Cs₂AgAuTiS₄ (C222) by PBEsol => formation energy from the elements -1.02 eV/atom
AgInSe₂ (R-3m), +0.75% biaxial strain in the (11-20) plane by TM => calculated band gap E_g 0.00 eV; vs experiment: unstrained AgInSe2 (I-42d): band gap = 1.23 eV (approximate)
MgSe (R3m), +1.6% uniaxial strain along [1-100], other dimensions held by MS-PBEl => calculated lowest direct bandgap 3.352 eV; vs experiment: unstrained MgSe (zinc blende, F-43m): band gap = 4.05 eV (300 K)
Y₆Ge₃Se₂S (C2/m) by HSE06 => calculated band gap E_g 0.00 eV
Li2SnSSe2 (Imm2) by MS0 (remark: doubtful) => m_e* 0.34 m_0
CaPdNiP₂ (I-4m2), +3.6% uniaxial strain along [001], other dimensions held by PBEsol (remark: without LO-TO splitting) => highest optical phonon frequency at Γ 348 cm⁻¹
VCrB₂ (Amm2), at 10 GPa by LDA => V/N 8.0 Å^3/atom
KNO₃ (R3m) by HSE06 => calculated lowest direct bandgap 5.032 eV
SbGa₃Se₄Te₂ (Cm) by PBEsol => V/N 28.3 Å^3/atom
Ti₂CuAl (P4/mmm) by r2SCAN+rVV10 => calculated band gap E_g 0.00 eV
NaZnAsO4 (I-4) by r2SCAN+D4 => static dielectric constant κ 7.1
Rb₂NbSeCl₅ (I4mm), at 2 GPa by r²SCAN => a 6.941 Å, length of lattice vector c 9.942 Å, theoretical density 3.605 g cm⁻³, average nearest-neighbor distance 2.643 Å, minimum first-shell coordination distance d_min of Cl 2.407 Å, largest Cl–ligand distance in the first coordination shell 2.586 Å